Simulation summary

When the carbon–phosphorus complex (C(Si)–P(Si)) in quartz (SiO2) [No. 154] (charge state +1, C1 symmetry) is calculated with PBEsol at r2SCAN's lattice, the average C–O bond length over 3 bonds to the defect C is 1.286 Å and the length of the shortest P–O bond at the defect center is 1.474 Å.

We ran r2SCAN+rVV10 on AlN(10-10) slab, initially bare, with F surface coverage of 13.0 atoms per square nanometre (0.93 nm² supercell) (remark: a rebuilt layer, which a real surface needn't reach; not fully relaxed) and found that its Bader charge before modification (mean), lifted surface Al bonded to 3 added F is 2.43 e and its mean Bader charge after the modification, lifted surface Al bonded to 3 F of the added atoms is 2.59 e.

We ran r2SCAN+rVV10 on the reaction Cl* + H* → HCl(g) (recombinative desorption) at the two atoms of one dimer (Si-Cl and Si-H) on otherwise chlorine-covered silicon (001)-(2×1) surface (2.36 nm² supercell) (remark: the saddle may be that of another motion) and found that its ZPE contribution to the activation energy is -0.04 eV.

We ran RPBE on r2SCAN+rVV10 geometries on isolated K atom on suspended pristine single-layer h-BN (remark: the same calculation in r2SCAN+rVV10 missed its lab check) and found that its binding energy at the most stable site, relative to the free atom (positive = bound) is -0.08 eV and its E_TS (through-sheet penetration, free atom = 0) is 10.50 eV.

When the gas-phase silylation reaction HfCl4 + SiH4 → Hf(SiH3)Cl3 + HCl is calculated with ωB97X-D3(BJ), the activation entropy at 298 K and 1 bar relative to the separated reactants on the singlet surface is -122.2 J/(mol K) and the ZPE contribution to ΔH‡ relative to the separated reactants on the singlet surface is -3.0 kJ/mol.

We ran ωB97M-V//ωB97X-D3(BJ) on the gas-phase reaction Hf(MeCp)2(CH3)2 + Si(NH2)4 → Hf(NHSi(NH2)3)(MeCp)2(CH3) + CH4 (second reactant: a molecular model of an amino group; surface modeled: silicon nitride) (remark: not checked against measurements) and found that its enthalpy of reaction at 298 K is -113.8 kJ/mol, its reaction Gibbs free energy (T = 100 °C, p = 1 bar) is -99.9 kJ/mol, its reaction Gibbs free energy (T = 200 °C, p = 1 bar) is -94.8 kJ/mol, its reaction Gibbs free energy (T = 300 °C, p = 1 bar) is -89.4 kJ/mol and its reaction Gibbs free energy (T = 400 °C, p = 1 bar) is -83.8 kJ/mol.

When the reaction [C2H5O]* + Mo(NtBu)2(NMe2)2 → NMe2* + [C2H5O]Mo(NtBu)2(NMe2) (Mo(NtBu)2(NMe2)2 = bis(tert-butylimido)bis(dimethylamido)molybdenum) at a full inhibitor layer of ethanol (bound by EtOH + OH* → C2H5O* + H2O; 5.4 per nm²), less one molecule per cell, on amorphous Al2O3 with 7.2 OH per 100 Å² of surface (surface cell area 1.11 nm²) is calculated with optB88-vdW//r2SCAN+rVV10 (remark: not checked against measurements; crowded by its periodic images; from a constrained structure, not a true saddle; one patch of a glass that a learned potential made; the constraint may raise the top; the slab has a lower form), the activation barrier from the adsorbed state is 1.86 eV.

When an additional Ca atom dissolved in a-SiC:H (42% H) (charge +2 e, most stable site in each amorphous cell, cell-averaged) is calculated with r²SCAN (remark: the glass is a bond-switching model), the total spin magnetic moment is 0 Bohr magnetons.

When the Σ11 (995)/(-3 -3 13)[1-10] asymmetric tilt grain boundary in fcc Al is calculated with LAK + Landauer transport (remark: the same calculation in r2SCAN missed its lab check; a lower structure may exist), the area-specific resistance is 0.418 fΩ m², the 1 − T̄ for electrons incident from the (995) grain (T̄ = mean transmission probability) is 35.1 %, the 1 − T̄ for electrons incident from the (-3 -3 13) grain (T̄ = mean transmission probability) is 38.4 % and the area-normalized Landauer conductance is 0.8792 ×10¹⁵ S/m².

We ran one-shot HSE06 on r2SCAN+rVV10 orbitals and geometries on a free-standing (101) film of 4 cation layers cut from anatase (I41/amd) TiO2 (2×1 cell, with 4 HF taken up on each face per 39 Å² cell) (remark: not checked against measurements; some molecules are loosely bound and turn easily; sensitive to the arrangement of H) and found that its ΔIP vs. bare film (bulk VBM reference, mean of both surfaces) is 0.83 eV.

When the gas-phase oxidative addition Rh(EtCp) + NH3 → RhH(EtCp)(NH2) is calculated with ωB97X-D3(BJ), the N···H distance for the cleaved bond in the product is 2.32 Å, the N–H Mayer bond order in the product (broken bond) is 0.06, the d(Rh–N) of the new bond in the product is 1.88 Å, the Rh-N Mayer BO (bond formed, product) is 1.01, the d(Rh–H) of the new bond in the product is 1.57 Å and the Rh-H Mayer BO (bond formed, product) is 0.89.

We ran rev-vdW-DF2//r2SCAN+rVV10 on the reaction S(g) → S(surface) on initially clean Ir(111) after adsorption of 11.8 S atoms per nm² (0.76 nm² supercell) (remark: r2SCAN+rVV10 missed its lab check; a rebuilt layer, which a real surface needn't reach) and found that its mean reaction energy between zero coverage and this coverage is -4.24 eV.